We ran DFT (PBEsol) on a neutral Nb monovacancy (13-fold site) in Nb5S2 in P-1, No. 2 (28-atom simulation cell, Nb-rich chemical potentials) and found that its defect formation energy is 1.71 eV. We ran OFR2 on a neutral W monovacancy in Ir2FeW in P4/mmm, No. 123 (cell size N_atoms = 32) and found that its density of electronic states g(E) within roughly 0.4 eV on either side of the Fermi level is 0.739 states/eV per atom, its DOS spin polarization near EF is -17.24 %, its net spin magnetization integrated over the cell is 8.416 Bohr magnetons and its largest single-site spin moment (m_max) is 2.021 Bohr magnetons. We ran r2SCAN+SOC on a Hg dopant on an In site in InPdMg5 in P4/mmm, No. 123 (1 out of 4) (remark: doubtful: it includes the strain energy of another functional's geometry) and found that its substitution energy is -0.22 eV. When a neutral Cr monovacancy in Cr2MnTeO8 in Cmmm, No. 65 (cell size N_atoms = 24) is calculated with r2SCAN meta-GGA (remark: not the ground state; doubtful: the average over energy may be far from the value at the Fermi level itself, and can even change the other way), the DOS spin polarization near EF is 95.95 %. When a (100)-oriented surface of ZnHg2STe2 in I-4m2, No. 119 (thickness t = 10.9 Å) is calculated with HSE06 hybrid DFT, the computed energy gap is 1.27 eV. We ran DFT (PBEsol) on a (11-20)-oriented surface of Ga2IrBa in R-3m, No. 166 (thickness t = 12.8 Å) and found that its workfunction is 3.33 eV. We ran HSE06 hybrid DFT on a (110)-oriented surface of ReTl2Cl2Br4 in C2/m, No. 12 (thickness t = 23.0 Å) (remark: not the ground state) and found that its magnetic moment is 0.33 Bohr magnetons per atom. When a (100)-oriented surface of ordered Si0.5Sn0.5 in Pmna, No. 53 (H-terminated 8.3 Å slab) is calculated with HSE06 hybrid DFT (remark: doubtful: it includes the strain energy of another functional's geometry), the surface energy referenced to the bulk and molecular H2 is 0.122 J/m².